Calculated properties

wurtzite GaN in No. 186, complex of Si substituting for Ga and Mn substituting for Ga, charge 0, spin 5/2, about Cs symmetry, nucleus: Mn with 4 N at 2.07 to 2.13 Å, part of the defect and with the most spin | PBEsol on HSE06 geometries (remark: not checked against measurements) | e²Qq/h (⁵⁵Mn): 17.9 MHz